DFT results

Q: What does PBEsol on HSE06 geometries give for interstitial C (charge +2; 3.9 Å into the amorphous SiO2 from the interface; nearest its centre are C at 0.0 Å, O at 1.2 Å and O at 1.4 Å) in a stack of 4H-SiC(11-20)/SiO2 interface structure (remark: atoms' shifts narrowly missed their lab check; one small model of the interface; includes a wider rearrangement of the stack; not converged with the cell's size)?
A: The initial-state O 1s binding-energy shift caused by the defect (one atom 1.2 Å from the defect's centre) is 0.27 eV, the initial-state O 1s binding-energy shift caused by the defect (one atom 1.4 Å from the defect's centre) is 1.06 eV, the initial-state Si 2p binding-energy shift caused by the defect (one atom 1.9 Å from the defect's centre) is -0.05 eV, the initial-state Si 2p binding-energy shift caused by the defect (one atom 2.5 Å from the defect's centre) is 0.60 eV, the initial-state O 1s binding-energy shift caused by the defect (one atom 2.8 Å from the defect's centre, the lower in value of 2 sorts there) is 0.22 eV and the initial-state O 1s binding-energy shift caused by the defect (one atom 2.8 Å from the defect's centre, the higher in value of 2 sorts there) is 0.41 eV.

Q: What does PBEsol on HSE06 geometries give for interstitial H (charge +1; 5.4 Å into the amorphous SiO2 from the interface; nearest its centre are H at 0.0 Å, O at 1.0 Å and O at 2.1 Å) in a stack of SiO2-covered Si(001) (model #2) (remark: atoms' shifts narrowly missed their lab check; one small model of the interface)?
A: The initial-state O 1s binding-energy shift caused by the defect (one atom 1.0 Å from the defect's centre) is 3.64 eV, the initial-state O 1s binding-energy shift caused by the defect (one atom 2.1 Å from the defect's centre) is 1.23 eV, the initial-state Si 2p binding-energy shift caused by the defect (one atom 2.3 Å from the defect's centre) is 1.61 eV, the initial-state Si 2p binding-energy shift caused by the defect (one atom 2.4 Å from the defect's centre) is 1.64 eV, the initial-state O 1s binding-energy shift caused by the defect (one atom 2.7 Å from the defect's centre) is 1.23 eV and the initial-state O 1s binding-energy shift caused by the defect (one atom 2.8 Å from the defect's centre, the lower in value of 2 sorts there) is 0.79 eV.

Task: estimate the PBEsol on HSE06 geometries result for interstitial H (charge +1; 4.6 Å into the amorphous HfO2 from the interface; nearest its centre are H at 0.0 Å, O at 1.0 Å and O at 2.1 Å) in a stack of bilayer of a-HfO2 on top of a-SiO2 (remark: atoms' shifts narrowly missed their lab check; one small model of the interface).
Answer: initial-state O 1s binding-energy shift caused by the defect (one atom 3.3 Å from the defect's centre) 0.19 eV, initial-state O 1s binding-energy shift caused by the defect (one atom 3.4 Å from the defect's centre) 0.08 eV and initial-state O 1s binding-energy shift caused by the defect (one atom 3.5 Å from the defect's centre) 0.32 eV